First-principles data

We ran LAK on orthorhombic YLuCo<sub>4</sub>Ge<sub>4</sub> (Cmmm, no. 65) and found that its calculated energy gap is 0.00 eV.